First-principles data

- InGa2TeSe2 (space group Cm, No. 8): r2SCAN+D3(BJ) formation energy from the elements -0.6 eV per atom
- VCu8 (space group I4/mmm, No. 139): HSE06 (remark: not the ground state) calculated band gap E_g 0.0 eV
- Co5B2P (space group Fmmm), Fe substituting for Co (4-fold site), 1 in 20: PBEsol+DMFT largest screened d-shell local moment in the paramagnetic phase 1.548 μB, max. instantaneous d moment 2.187 μB
- Ca2NiWO6 (space group P21/c, No. 14), N_O (site 3 of 3), substituted fraction x = 1/24: AK13 total magnetization of the cell 7 μB, maximum local spin moment 1.661 μB
- Hf2Zn3, (001) slab, roughly 8 angstroms thick: HSE06 workfunction 4.4 eV
- Ca4Hf4O11 (space group Pm, No. 6), La_Hf (6-fold site), substituted fraction x = 1/8: DD-RSH-CAM calculated largest E_g near the Fermi energy 3.193 eV, calculated HOMO-LUMO energy gap ΔE_HL 1.859 eV, total magnetization of the cell 1 μB, maximum local spin moment 0.032 μB
- Ba2MgAl3Ge4 (space group P-4m2, No. 115), neutral V_Ge (site 3 of 3), vs. pure elements, 30 atoms/cell: BLYP (remark: doubtful: it includes the strain energy of another functional's geometry) energy of formation 1.7 eV
- HgZn2S2Se (space group R3m), (11-20) surface, 3.9 Å film: MACE-MPA-0 (machine-learned potential) surface formation energy 0.1 J/m²